Simulation summary

With r2SCAN, we obtain for SrBe3O4 [P-62c] a D_calc of 3.65 g/cm^3, an E_hull (compound itself excluded from the hull) of -10 meV atom⁻¹ and an E_coh of 6.06 eV per atom.